HISS run on interstitial H in amorphous In-Hf oxide (In:Hf = 5:1) (remark: a learned potential made the glass; not checked against measurements) finished: σ over sites of the lowest single-hop barrier, proton hopping to another O, charge +1 = 0.32 eV
r2SCAN run on InGaZnO₄ (amorphous, quench rate = 3 K/ps), O atom (bonded to 1 In and 2 Ga at 1.83 to 2.31 Å), defect-free, melt-quenched sample 6 (remark: such values missed their lab check; a learned potential made the glass; the sign means little, as η is near 1) finished: ¹⁷O quadrupole coupling constant (C_Q) = -4.15 MHz, asymmetry η_Q of the quadrupole coupling tensor = 0.91
PBEsol at r²SCAN's lattice run on 3C-silicon carbide, B atom occupying a C lattice site next to an O atom occupying a C lattice site, polytype 3C, total charge Q = +1, local symmetry Cs finished: average B–Si bond length over 3 bonds to the defect B = 1.896 angstrom, average O–Si bond length over 3 bonds to the defect O = 1.940 angstrom
HSE06 on r²SCAN geometries run on a-InGaZnO (In:Ga:Zn = 1:4:1), Ga atom (bonded to 4 O; 2.97 Å from the defect) at interstitial H (charge -1; as a hydroxyl; nearest metals Ga at 2.5 Å, Zn at 2.7 Å, In at 2.7 Å, Ga at 3.0 Å and In at 3.0 Å) (remark: such values missed their lab check; a learned potential made the glass; it may ionize in a larger cell; metals trap two of the electrons, and in HSE06 such forms are almost never as stable as charge +1; includes a lasting rearrangement of the glass) finished: ⁷¹Ga C_Q = 14.5 MHz
RPBE//r²SCAN+rVV10 run on Si(111), with one F on each top Si atom, etch step (*Si)3SiF + NF3(g) → (*Si)2SiF2 + *Si(NF2) (NF3 breaking the Si-Si back bond), 1.15 nm² cell (remark: r2SCAN+rVV10 missed its lab check on barriers; a lower path may exist; a structure isn't fully relaxed; its electronic state is in doubt; the path was followed in a higher electronic state; the saddle covers only part of the step) finished: activation energy of the reverse reaction, measured from an intermediate = 1.46 eV
LAK on r²SCAN geometries run on amorphous indium zinc oxide with an atomic In:Zn ratio of 1:1, Zn atom (bonded to 4 O; 2.84 Å from the defect) at interstitial H (charge -1; as H on metal; nearest metals Zn at 1.6 Å, In at 2.0 Å, In at 2.7 Å, Zn at 2.7 Å and Zn at 2.8 Å) (remark: such values missed their lab check; a learned potential made the glass; usually not the lowest form at this charge; includes a lasting rearrangement of the glass) finished: nuclear quadrupole coupling constant C_Q of ⁶⁷Zn = 23.0 MHz
r²SCAN-D4/SMD//B3LYP-D4 run on splitting of the Si(OH)-Si bond by NH₂O⁻ at a (111)-type corner atom of a water-solvated ten-atom silicon cage with dangling bonds saturated by hydrogen, 1 M etchant, 3 more waters treated explicitly, associative channel (remark: this method missed its lab check; no saddle was found, so a constrained structure stands in for it) finished: free energy of the second transition state (Si–Si bond breaking) with respect to the isolated reactants at 25 °C = 20.0 kJ mol⁻¹
r2SCAN run on amorphous indium gallium oxide with an atomic In:Ga ratio of 1:1, Ga atom (with a share of the trapped electrons; neighbours O at 1.87, 1.97 and 2.04 Å; nearest metal Ga at 2.54 Å; 3.99 Å from the defect) at an O vacancy holding one H (charge -1; as H on metal; the missing O was bonded to 2 In and 2 Ga; nearest metals Ga at 1.9 Å, In at 2.1 Å, In at 2.2 Å, Ga at 2.3 Å and Ga at 3.6 Å) (remark: such values missed their lab check; a learned potential made the glass; metals trap two of the electrons, and in HSE06 such forms are almost never as stable as charge +1) finished: ⁷¹Ga C_Q = -29.8 MHz, asymmetry η_Q of the quadrupole coupling tensor = 0.82